(001)-oriented polar orthorhombic Hf$_{0.5}$Zr$_{0.5}$O$_{2}$ (space group Pca2_1) between short-circuited (110)-oriented molybdenum electrodes (8 cation planes thick, ordered alloy, bcc Mo strained to fit the film, abrupt single-domain model, polarization counted from cubic fluorite, with 1 O removed for each outermost cation at its top interface) was studied in TASK on r2SCAN+rVV10 geometries (remark: not checked against measurements; such voltages were far off in lab checks, mostly with the wrong sign), where its built-in bias V$_{bi}$ (TE minus BE electron barrier, D = 0) equals -0.78 V.
a shorted capacitor of polar (Pca21) Hf0.5Zr0.5O2 (111) between Ru(0001) electrodes (6 cation planes thick, ordered alloy, hcp Ru strained to fit the film, abrupt single-domain model, polarization counted from cubic fluorite, with 1 O added for each outermost cation at its top interface) was studied in r2SCAN+rVV10 (remark: not checked against measurements; such voltages were far off in lab checks, mostly with the wrong sign), where its built-in bias V$_{bi}$ (TE minus BE electron barrier, D = 0) equals 0.66 V.
Within PBEsol on r2SCAN+rVV10 geometries, (001)-oriented polar orthorhombic Hf$_{0.5}$Zr$_{0.5}$O$_{2}$ (space group Pca2_1) between short-circuited (110)-oriented tungsten electrodes (8 cation layers thick, ordered alloy, bcc W strained to match the film, abrupt single-domain model, polarization referenced to cubic fluorite, 1/2 F added per outermost cation at the top interface) (remark: not checked against measurements; such voltages were far off in lab checks, mostly with the wrong sign) is found to have a built-in bias V$_{bi}$ (TE minus BE electron barrier, D = 0) of -0.09 V.
Within LDA on r2SCAN+rVV10 geometries, a shorted capacitor of tetragonal (P4mm) PbTiO3 (001) between Pt(001) electrodes (17 cation planes thick, ending in PbO, fcc Pt strained to fit the film, abrupt single-domain model, with Ca in place of all the outermost cations at its top interface) (remark: not checked against measurements; carriers spilled into the film in r2SCAN+rVV10, so barriers and fields reflect a pinned band edge, not the interface; such voltages were far off in lab checks, mostly with the wrong sign) is found to have a built-in bias V$_{bi}$ (TE minus BE electron barrier, D = 0) of -0.54 V.